- VCoNiSi$_{6}$ (I4mm): DFT-PBE formation energy per atom -0.31 eV/atom
- 1T-titanium(IV) selenide, nanosheet, 1 layer: optB88-vdW DOS near E$_{F}$ (about ±0.2 eV) 0.249 states/eV per atom
- ScInN$_{2}$ (R-3m), (10-10) facet, 4.7 Å film: r2SCAN+D3(BJ) electron work function 3.69 eV
- NbMoN$_{2}$ (P-6m2), (11-20) facet, 5.8 Å film: DFT-PBE electron work function 3.82 eV
- PtNiGe$_{2}$ (Pmc2$_{1}$), (010) facet, 6.0 Å film: MACE-MPA-0 (machine-learned potential) surface formation energy 1.33 J m⁻²
- InBP$_{2}$ (P3m1): DFT-PBE DOS near E$_{F}$ (about ±0.4 eV) 0.131 states/eV per atom
- Ga2AlAs3 (P3m1), Se substituting for As (next to 3 Al and 1 Ga), 1 in 12: PBE+D3(BJ) (remark: doubtful: it includes the strain energy of another functional's geometry) substitution energy E$_{sub}$ 0.27 eV
- Al$_{4}$N$_{3}$P (Pm), Si atom occupying a N lattice site (Si$_\text{N}$) (site 1 of 3), under +1.5% of biaxial strain in the (001) plane (on the ordered crystal's own axes), 1 in 12: DFT-PBE (remark: doubtful: the moment doesn't fit the electron count, so bands are partly filled on this k-mesh) total magnetization of the cell 0.623 Bohr magnetons, maximum local spin moment 0.076 Bohr magnetons
- alpha-wolfram, Mn at a substitutional site (Mn$_\text{W}$), 1 in 32: r2SCAN+rVV10 DOS near E$_{F}$ (about ±0.4 eV) 0.427 states/eV per atom, DOS spin polarization near E$_{F}$ 8.98 %, total magnetization of the cell 2.854 Bohr magnetons, maximum local spin moment 3.007 Bohr magnetons
- rhodium(IV) oxide (P4$_{2}$/mnm), Cl atom occupying an O lattice site (Cl$_\text{O}$), 1 in 16: DFT-PBE DOS near E$_{F}$ (about ±0.4 eV) 0.621 states/eV per atom
- SnSi3C4 (R3m): HSEsol calculated lowest direct band-gap energy E$_{dir}$ 2.894 eV
- Hf$_{3}$ZrMoWN$_{6}$ (R3), neutral Hf-site vacancy (V$_\text{Hf}$) (site 2 of 3), 48-atom cell, from the pure elements: PET-OMat-S (machine-learned potential) (remark: doubtful: the cell's symmetry or starting geometry may have kept it from a lower structure) energy of formation 1.25 eV
- InGaSe$_{2}$ (P-6m2), Zn atom occupying an In lattice site (Zn$_\text{In}$), 1 in 8: DFT-PBEsol (remark: doubtful: the moment doesn't fit the electron count, so bands are partly filled on this k-mesh) total magnetization of the cell 0.538 Bohr magnetons, maximum local spin moment 0.023 Bohr magnetons
- beta-trigermanium tetranitride: HSE06@PBE calculated widest band gap in the vicinity of the Fermi level 3.421 eV, calculated energy gap between occupied and unoccupied states 3.421 eV
- NaLiTaNbO6 (R3), neutral Li vacancy, 40-atom cell: DFT-PBEsol total magnetization of the cell 0.999 Bohr magnetons, maximum local spin moment 0.074 Bohr magnetons
- gallium(III) antimonide-I, (110) facet, 13.2 Å film: PET-MAD-S 1.6 (machine-learned potential) surface formation energy 0.57 J m⁻²
- delta′-dititanium nitride (I4$_{1}$/amd), (001) facet, 8.8 Å film: DFT-PBEsol DOS near E$_{F}$ (about ±0.2 eV) 0.557 states/eV per atom
- GeSSe (P3m1), sheet, 1 layer: DFT (LDA) (remark: doubtful) electron work function 5.71 eV
- RuCuAl4 (P21/m), (100) surface, 12.4 Å film: DFT-PBEsol electron work function 4.54 eV
- WMo$_{3}$N$_{2}$ (Imm2), (100) facet, 4.2 Å film: DFT-PBE electron work function 3.86 eV
- CaMgTe2 (P3m1), (11-20) surface, 7.1 Å film: hybrid DFT (HSE06) calculated lowest direct band-gap energy E$_{dir}$ 3.261 eV
- TiTaC (Imma): DFT (r2SCAN) DOS near E$_{F}$ (about ±0.4 eV) 0.568 states/eV per atom
- NiCu$_{2}$Al (F-43m), (110) facet, 4.0 Å film: DFT (r2SCAN) electron work function 4.68 eV
- AuAg (R-3m), (11-20) facet, 5.8 Å film: DFT-PBE avg. NN distance r$_{NN}$ 2.808 Å, geometric slab thickness excluding atomic radii 4.318 Å, shortest nearest-neighbor distance 2.790 Å